1. Au: DFT-PBEsol Debye temperature from elastic constants 146.4 K [measured: Debye temperature = 170 K (fcc)]
2. Lu2Si2O7 (C2/m): DFT-PBEsol Debye temperature from elastic constants 464.8 K
3. Cs2SnBr2Cl4 (I4/mmm): DFT-PBEsol Debye temperature from elastic constants 130.9 K
4. ScInGaN3 (P3m1): DFT-PBE Debye temperature from elastic constants 592.1 K
5. SrMgSi (P-6m2): DFT-PBEsol Debye temperature from elastic constants 319.4 K
6. Ti2Cd (I4/mmm): DFT-PBEsol Debye temperature from elastic constants 306.5 K
7. alpha-GeTe (R3m), -2% biaxial strain in the (0001) plane: DFT-PBEsol Debye temperature from elastic constants 263.3 K [measured: unstrained GeTe (trigonal, distorted NaCl, R3m): Debye temperature = 205 K (calorimetric, three-dimensional Debye fit, 50 K to room temperature)]
8. HfWSi (P3m1): DFT-r2SCAN Debye temperature from elastic constants 215.1 K
9. L10 PtZn, pressure: 5 GPa: DFT-PBEsol Debye temperature from elastic constants 317.1 K
10. AlBP2 (P-4m2): DFT-PBEsol Debye temperature from elastic constants 700.8 K
11. WSiC2 (P3m1): DFT-PBEsol Debye temperature from elastic constants 531.5 K
12. MgSiS3 (R-3): DFT-PBEsol Debye temperature from elastic constants 510.9 K